DFT results

[PBEsol] Sc₂Ir (space group Fd3̄m), W_Sc (6-fold site), 1/16 substitution: substitution energy = 1.06 eV